First-principles data

- SnSi4O9 (C2), on the lattice of SnGe4O9: DFT-r2SCAN mean distance to the nearest neighbour 1.699 Å, mean distance from the Si site to its first shell of neighbours 1.734 Å
- orthorhombic W$_5$Cu (Cmmm): PET-OMat-S (machine-learned potential) volume 15.7 Å³ per atom
- triclinic In$_2$AlGaTe$_4$ (P1): PBE0 computed smallest direct gap 1.210 eV
- monoclinic TeSe$_2$ (C2/m), -1% uniaxial strain along [001]: optB86b-vdW (remark: doubtful: it relaxed to a cell whose proportions differ from the given one's by over 8%; without LO-TO splitting) highest zone-center phonon 175 cm⁻¹
- orthorhombic SnMoGe$_2$ (Pmc2$_1$): PET-OMat-S (machine-learned potential) volume 21.1 Å³ per atom
- orthorhombic PbHgS$_2$ (Amm2): vdW-DF-C09 volume 24.3 Å³ per atom
- LiBC4As4 (P-43m): B3LYP computed smallest direct gap 4.048 eV, shear modulus (Hill average) 1.83 GPa, Young's modulus (Hill average) 5.17 GPa, elastic constant C11 12.28 GPa, elastic constant C12 8.99 GPa, elastic constant C44 1.96 GPa
- orthorhombic Sc$_4$AsP$_2$Te (Cmmm): DFT-r2SCAN density of states within about 0.2 eV of the Fermi level 0.256 states/eV per atom, shear modulus (Hill average) 61.62 GPa, Young's modulus (Hill average) 150.8 GPa, Poisson's ratio (Hill average) 0.223, longitudinal speed of sound in a polycrystal 6.248 km/s, transverse speed of sound in a polycrystal 3.729 km/s
- orthorhombic ZrZn$_5$ (Cmmm): DFT-r2SCAN density of states within about 0.2 eV of the Fermi level 0.341 states/eV per atom
- tetragonal NiGe (P4/nmm), on the lattice of NiSi: DFT-PBEsol lowest optical phonon at the zone centre (negative if imaginary) 157.7 cm⁻¹
- cubic HfPdAgGa (F$\bar{4}$3m): DFT-PBEsol density of states within about 0.2 eV of the Fermi level 0.362 states/eV per atom, mean Fermi velocity 5.514 10⁵ m/s, elastic constant C11 148.9 GPa, elastic constant C12 154.4 GPa, elastic constant C44 52.14 GPa
- tetragonal ZrTaTi$_2$Ge$_2$ (P4mm): DFT-PBEsol bulk modulus 158 GPa
- tetragonal K$_3$CdH$_5$ (I4/mcm): mBEEF electron effective mass 0.64 electron masses
- monoclinic SiBr$_2$Cl (C2/m), at 1.5 GPa: DFT (LDA) volume 25.0 Å³ per atom
- SrCu2SiSe4 (I-42m), on the lattice of CaCu2SiSe4: DFT-PBEsol computed band gap 1.06 eV
- NiZn2Al6 (P-62m): MACE-MPA-0 (machine-learned potential) elastic constant C44 29.92 GPa, Poisson's ratio (Hill average) 0.352, longitudinal speed of sound in a polycrystal 5.115 km/s, transverse speed of sound in a polycrystal 2.447 km/s, elastic Debye temperature 330.3 K